Calculations on Ni4Ag in Immm with GAM yield a volume of 13 Å^3/atom.
Calculations on KY2F7 in Cmmm with r2SCAN meta-GGA yield a volume of 17 Å^3/atom.